DFT results

| crystal | space group | case | functional | remark | γ_surf [J/m2] |
|---|---|---|---|---|---|
| Hf8C2N3 (100) surface | C2/m | film thickness 10.5 Å | r²SCAN+SOC | doubtful: it includes the strain energy of another functional's geometry | 3.01 |
| ε-Ti2N | P42/mnm | (110) surface, 6.9 Å film | r2SCAN | - | 2.61 |
| GaAsO4 (gallium arsenate) | C222_1 | (110) surface, film thickness 10.0 Å | HSE12s | doubtful: it includes the strain energy of another functional's geometry | 0.90 |
| lanthanum iridium germanide LaIr4Ge6 | I-42m | (001) surface, film thickness 4.5 Å | PBEsol | - | 1.37 |
| fcc ruthenium (110) surface | - | film thickness 12.0 Å | SevenNet-l3i5 (machine-learned potential) | - | 3.17 |
| Rh2O3(II)-type gallium oxide (100) surface | - | film thickness 7.4 Å | r²SCAN+D3(BJ) | - | 1.56 |
| In5N2AsSb2 (010) surface | Cm | film thickness 8.0 Å | r2SCAN | - | 0.41 |
| SrAu6Si | R-3m | (10-10) surface, 3.9 Å film | r²SCAN+rVV10 | doubtful: it includes the strain energy of another functional's geometry | 0.95 |